DFT-PBEsol run on trigonal SnSi4C (P3m1, No. 156), neutral Sn antisite on the Si site (Sn_{Si}) (next to 1 Si and 3 Sn), biaxially strained by -1.6% in the (0001) plane (ordered-cell indices), supercell of 24 atoms finished: average DOS within approximately ±0.4 eV of the Fermi level = 0.271 states/eV per atom
DFT (r2SCAN) run on WMoSi4 (Cmmm), neutral Si vacancy (next to 2 Mo, 5 Si and 3 W), 36-atom cell finished: average DOS within approximately ±0.4 eV of the Fermi level = 0.317 states/eV per atom